First-principles data

r²SCAN predicts that the (331) surface of spinel MgRh2O4 (space group Fd-3m) has a surface energy of 2.05 J/m².
r²SCAN predicts that an Al7Cu2Rh(116) slab (space group P4/mnc, no. 128) has a surface energy of 1.49 J/m².
r²SCAN gives an AlCuTa(102) slab (space group Amm2, no. 38) a surface energy of 2.52 J/m².
r²SCAN predicts that the (114) surface of TiCo4Al3 (space group I4/mmm) has a surface energy of 2.46 J/m².
r²SCAN predicts that the (100) surface of LiSrAs (space group Pnma) has a surface energy of 0.79 J/m².
r2SCAN+rVV10 predicts that the (101) surface of BeZnSn2As4 (space group I-4) (remark: may be polar) has a surface energy of 0.98 J/m².
r²SCAN gives the (10-11) surface of NiAs-type VP (space group P63/mmc) a surface energy of 2.02 J/m².
r²SCAN gives the (201) surface of Zn2TlSb2 (space group I4cm) a surface energy of 0.36 J/m².
r2SCAN+D4 gives the (001) surface of BiS2 (space group C2/m) a surface energy of 0.27 J/m².
r²SCAN predicts that a ZrSc2N3(01-12) slab (space group P-3m1, no. 164) has a surface energy of 1.47 J/m².
r²SCAN gives an AlCu2BS4(103) slab (space group I-4, no. 82) a surface energy of 0.67 J/m².
r²SCAN gives an ordered Ta0.5Nb0.5(211) slab (space group Pm-3m, no. 221) a surface energy of 2.69 J/m².
r²SCAN predicts that the (10-11) surface of Sc2SbP (space group P63/mmc) has a surface energy of 1.13 J/m².
r²SCAN predicts that a PdNi2(011) slab (space group Immm, no. 71) has a surface energy of 2.02 J/m².
r²SCAN predicts that an Os2TaSc(111) slab (space group Fm-3m, no. 225) has a surface energy of 3.15 J/m².
r²SCAN gives a RhNiB(111) slab (space group C2/m, no. 12) (no spin) a surface energy of 2.16 J/m².
r²SCAN gives an AlMnCu2 Heusler alloy(111) slab (space group Fm-3m, no. 225) a surface energy of 1.83 J/m².
r²SCAN predicts that an Al10Os2Lu(010) slab (space group Cmcm, no. 63) has a surface energy of 1.56 J/m².
r²SCAN predicts that a La2BaO4(100) slab (space group Fd-3m, no. 227) has a surface energy of 0.84 J/m².
r²SCAN gives the (100) surface of Hf3InN (space group Pm-3m) a surface energy of 1.50 J/m².
r2SCAN+rVV10 gives a Cd2Sb2AsI(22-1) slab (space group C2/c, no. 15) a surface energy of 0.52 J/m².
r²SCAN gives a ReHf(100) slab (space group Pm-3m, no. 221) a surface energy of 2.87 J/m².
r²SCAN predicts that a NiThGe3(11-1) slab (space group P2/m, no. 10) (no spin) has a surface energy of 1.08 J/m².
r²SCAN predicts that the (100) surface of Ba3GeO4 (space group Pmn21) has a surface energy of 0.29 J/m².
r2SCAN+rVV10 predicts that an Ag4Na3Sb4(100) slab (space group Immm, no. 71) has a surface energy of 0.66 J/m².
r²SCAN gives an Y6Ca2SrO12(10-10) slab (space group P-6, no. 174) a surface energy of 0.97 J/m².
r²SCAN predicts that the (101) surface of SmAuGa (space group Pnma) has a surface energy of 1.02 J/m².
r²SCAN predicts that a SnMg3O(221) slab (space group Pm-3m, no. 221) has a surface energy of 0.83 J/m².
r²SCAN predicts that a Sn3Hf5(21-30) slab (space group P6_3/mcm, no. 193) has a surface energy of 1.65 J/m².
r²SCAN gives the (201) surface of Sc2AlSi2 (space group P4/mbm) a surface energy of 1.37 J/m².
r2SCAN+rVV10 gives a Dy2Se2S(101) slab (space group Pnma, no. 62) a surface energy of 0.61 J/m².
r²SCAN gives a LaGeSbO6(2-1-12) slab (space group P312, no. 149) a surface energy of 1.14 J/m².